Simulation summary

According to HSE, HfPtPdCu (I-4m2, no. 119) (remark: doubtful: it includes the strain energy of another functional's geometry) has a heat of formation of -0.89 eV per atom. At the r²SCAN level, Cu2HgGeSTe2Se (Cm, no. 8) shows a heat of formation of -0.22 eV per atom. According to r²SCAN, BeZn2S2Se (I-4m2) has a heat of formation of -0.97 eV per atom. At the mBEEF level, RbAlO2 (I-42d, no. 122) shows a heat of formation of -2.84 eV per atom. According to RPA@r2SCAN, Sc2HfN3 (P-3m1, no. 164) has a heat of formation of -2.04 eV per atom. At the GGA-PBEsol level, Sr2Ca4TeSe5 (C2, no. 5) shows a heat of formation of -1.97 eV per atom. According to PET-MAD-S 1.6 (machine-learned potential), Ag5H4F (R-3m) has a heat of formation of -0.03 eV per atom. At the r2SCAN+SOC level, ZrTi3N4 (Pmmm) shows a heat of formation of -1.90 eV per atom. At the PET-OMat-S (machine-learned potential) level, SnSi13 (R3m) shows a heat of formation of 0.05 eV per atom. According to PET-MAD-S 1.6 (machine-learned potential), Sc2Zr2SiGe3As4 (Fmm2) has a heat of formation of -0.76 eV per atom. According to PET-OMat-S (machine-learned potential), La2RhGe (Amm2) has a heat of formation of -0.79 eV per atom. According to MS-B86bl, TaSi2C3 (I-4m2, no. 119) has a heat of formation of 0.10 eV per atom. At the SevenNet-l3i5 (machine-learned potential) level, AlB3P3As (Pm, no. 6) shows a heat of formation of -0.21 eV per atom. According to SG4, CsClF (I4/mmm, no. 139) has a heat of formation of -1.80 eV per atom. According to DFT-LDA, Sr2IrZn (Amm2, no. 38) (remark: doubtful: it includes the strain energy of another functional's geometry) has a heat of formation of -0.22 eV per atom. According to r2SCAN+SOC, InGa2AlAs4 (I-42m, no. 121) has a heat of formation of -0.47 eV per atom.